Simulation summary

SrRuCoO6 (P-31m, trigonal)
functional: DFT-PBEsol
density: 4.938 g/cm³
mean distance to the nearest neighbour: 1.942 Å
lattice constant a: 5.066 Å
lattice constant c: 10.40 Å